Calculated properties

We ran WC on In4LaY (F-43m) and found that its mean density of states in a window of roughly ±0.2 eV centred on EF is 0.582 states/eV per atom, its arithmetic mean of the Voigt and Reuss shear moduli is 33.25 GPa, its Young's modulus (Voigt–Reuss–Hill average) is 85.31 GPa, its C11 is 114.6 GPa, its C12 is 40.85 GPa and its C44 is 31.04 GPa.